Calculated properties

| crystal | symmetry | method | bulk modulus [GPa] |
|---|---|---|---|
| V$_{5}$O$_{12}$ | P2$_{1}$/c | r2SCAN+U | 48 |
| E-type gadolinium pyrosilicate | Pnma | r²SCAN | 116 |
| IrBaNaH$_{6}$ | F$\bar{4}$3m | r²SCAN | 36 |
| NbNiSe3 | P21/m | r2SCAN+rVV10 | 37 |
| Au$_{2}$AgIrBa$_{8}$ | P2/m | r²SCAN | 18 |
| RhCu2 | P-3m1 | r²SCAN | 197 |
| Pd$_{2}$LaSrP$_{2}$ | P$\bar{3}$m1 | r²SCAN | 92 |
| C$_{5}$H$_{7}$N$_{3}$OS$_{2}$ | P$\bar{1}$ | r2SCAN+rVV10 | 16 |
| IrZr$_{2}$P | P2$_{1}$/m | r²SCAN | 166 |
| Ba2Pd4GaSn | P-3m1 | r²SCAN | 59 |
| GaWIr$_{2}$ | P4/mmm | r²SCAN | 292 |
| LaNi2P2 | P4/nmm | r²SCAN | 137 |
| Co2N | Pnnm | r²SCAN | 199 |
| Sn$_{2}$Ni$_{2}$Mg | Pmmn | r²SCAN | 102 |
| GdMnSi | P4/nmm | r²SCAN | 80 |
| Al$_{3}$CrHf$_{2}$ | P6$_{3}$/mmc | r²SCAN | 123 |